r2SCAN predicts that nitrogen incorporated on the oxygen sublattice (N(O)) in beta-Ga2O3 (3-coordinate O site, mean O–Ga bond length 1.91 Å, spin-only moments 1 μB (charge +2) and 0 μB (charge +1), charge +1 in a higher-lying local minimum) (remark: the host also self-traps holes; from an extrapolated curve; such barriers missed their lab check, and real ones can be far lower) has a classical capture barrier from the configuration-coordinate curves (hole capture at charge +1) of 0.04 eV and a Marcus capture barrier (hole capture at charge +1) of 0.02 eV.

HSE06 predicts that copper incorporated on the silicon sublattice (Cu(Si)) in alpha-quartz SiO2 in P3221, #154 (spin state with total moment 3 μB for defect charge 0 and 2 μB for defect charge -1) (remark: from an extrapolated curve; such barriers missed their lab check, and real ones can be far lower) has a classical capture barrier from the configuration-coordinate curves (hole capture at charge -1) of 0.43 eV.

HSE06 predicts that Ge on N's site in wurtzite GaN in P63mc (net spin 1 μB at charge 0 and 0 μB at charge -1) (remark: from an extrapolated curve; such barriers missed their lab check, and real ones can be far lower) has a classical capture barrier from the configuration-coordinate curves (hole capture at charge -1) of 0.97 eV.

r2SCAN predicts that Zn on La's site in hexagonal La2O3 in P-3m1 (net spin 1 μB at charge -2 and 0 μB at charge -3) (remark: one charge is never the lowest (negative U); the carrier changes its orbital on the way; the host also self-traps holes; such barriers missed their lab check, and real ones can be far lower) has a classical capture barrier from the configuration-coordinate curves (hole capture at charge -3) of 1.39 eV and a Marcus capture barrier (hole capture at charge -3) of 1.12 eV.

HISS predicts that rhodium on a lattice site (Rh(Ge)) in Ge (spin state with total moment 1 μB for defect charge 0 and 0 μB for defect charge -1) (remark: from an extrapolated curve; such barriers missed their lab check, and real ones can be far lower) has a classical capture barrier from the configuration-coordinate curves (hole capture at charge -1) of 0.22 eV.

HISS gives a vacancy of Ga next to interstitial H in InGaZnO4 in P2/m (with its cations ordered, net spin 0 μB at charge 0 and 1 μB at charge -1, in a metastable form at charge 0) (remark: one charge is never the lowest (negative U); a lower electronic state was found; one charge would lose its carrier to a band; the carrier changes its orbital on the way; such barriers missed their lab check, and real ones can be far lower) a classical capture barrier from the configuration-coordinate curves (hole capture at charge -1) of 0.55 eV and a Marcus capture barrier (hole capture at charge -1) of 0.51 eV.

HISS predicts that a nitrogen-site vacancy (V(N)) in sinoite (Si2N2O) (spin state with total moment 0 μB for defect charge +1 and 1 μB for defect charge 0) (remark: the same atoms are lower as another defect; from an extrapolated curve; such barriers missed their lab check, and real ones can be far lower) has a classical capture barrier from the configuration-coordinate curves (electron capture at charge +1) of 1.01 eV.

HISS predicts that a pair made of oxygen in an interstitial position and hydrogen in an interstitial position (O(i)–H(i)) in beta-Si3N4 (spin magnetic moments of 1 and 0 μB in charge states -2 and -3, respectively, metastable in charge state -2) (remark: one charge is never the lowest (negative U); the pair isn't bound at some charges; such barriers missed their lab check, and real ones can be far lower) has a classical capture barrier from the configuration-coordinate curves (electron capture at charge -2) of 0.34 eV, a Marcus capture barrier (electron capture at charge -2) of 0.39 eV and a Marcus capture barrier (hole capture at charge -3) of 0.26 eV.